optB88-vdW//rev-vdW-DF2 run on Ru(acac)3* ⟶ Ru(acac)2* + acac* over Ru(0001) at a precoverage of 5.7 NH nm⁻², 1.59 nm² cell, acac: acetylacetonate (remark: the same calculation in rev-vdW-DF2 missed its lab check on clean surfaces' barriers; the barrier may be far too high, as the path may not begin at the reactant's lowest pose; any barrier to entering the layer is left out; DFT didn't follow the whole path) finished: ETS − E(gas-phase reactant) = -1.35 eV
RPBE//rev-vdW-DF2 run on dissociation of adsorbed MoOCl₃ into adsorbed MoCl₃ and O on NH-precovered Mo(110) (10.7 NH per nm²), surface cell area 1.12 nm² (remark: the layer rearranges into a higher form than its reference, and a lower one may exist; further bonds break past the saddle) finished: ETS − E(gas-phase reactant) = 0.65 eV, coverage-induced shift of the transition-state energy from its clean-surface value, both relative to the gas phase = 3.37 eV